Calculated properties

Ba2RuZnO6 (Fm-3m), -1% uniaxial strain along [111] by CHGNet 0.3.0 (machine-learned potential) (remark: not the ground state) -> energy relative to the unstrained structure 0.513 meV atom⁻¹, uniaxial stress (+ tensile, − compressive) -1.286 GPa
Sc2ZnIn (Fm-3m) by r2SCAN+SOC -> DOS near EF (about ±0.2 eV) 0.704 states/eV per atom, avg. Fermi velocity vF 3.085 10⁵ m/s